DFT results

F-modified Ru(0001) (4.0 F nm⁻² added to the bare surface), recoil ejection of F from the surface, kick along the outward normal to the F atom, which has 3 F-Ru bonds to the surface and lies 0.01 Å below the highest atom, 0.76 nm² cell at 0 K, one trajectory after a recoil of 4.32 eV
functional: r2SCAN molecular dynamics
remark: the fragment may still share charge with the slab where its flight was stopped
kinetic energy of the fluorine atom's motion normal to the surface at 8.33 fs into the trajectory: 3.52 eV
kinetic energy of the fluorine atom's motion normal to the surface at 18.15 fs into the trajectory: 2.32 eV
kinetic energy of the fluorine atom's motion normal to the surface at 28.22 fs into the trajectory: 1.54 eV
kinetic energy of the fluorine atom's motion normal to the surface at 43.21 fs into the trajectory: 1.03 eV
kinetic energy of the fluorine atom's motion normal to the surface at 60.78 fs into the trajectory: 0.82 eV

fluorinated monoclinic HfO2(001), with 7.6 bridging F per nm², then modified (added HF: 0.9 per nm²), recoil ejection of F from the surface, kick along the outward normal to the F atom, which has 1 F-Hf bond to the surface and is outermost, 1.06 nm² cell at 0 K, one trajectory after a recoil of 8.155 eV
functional: r2SCAN molecular dynamics
remark: the fragment may still share charge with the slab where its flight was stopped
kinetic energy of the fluorine atom's motion normal to the surface at 58.06 fs into the trajectory: 2.04 eV

initially bare Al(111), then modified (added F: 4.8 per nm²), recoil ejection of F from the surface, kick along the outward normal to the F atom, which has 1 F-Al bond to the surface and is outermost, 0.83 nm² cell at 0 K, one trajectory after a recoil of 8.143 eV
functional: r2SCAN molecular dynamics
kinetic energy of the fluorine atom's motion normal to the surface at 6.19 fs into the trajectory: 6.21 eV
kinetic energy of the fluorine atom's motion normal to the surface at 13.65 fs into the trajectory: 3.98 eV
kinetic energy of the fluorine atom's motion normal to the surface at 21.34 fs into the trajectory: 2.62 eV
kinetic energy of the fluorine atom's motion normal to the surface at 32.72 fs into the trajectory: 1.80 eV
kinetic energy of the fluorine atom's motion normal to the surface at 46.11 fs into the trajectory: 1.41 eV
kinetic energy of the fluorine atom's motion normal to the surface at 58.33 fs into the trajectory: 1.24 eV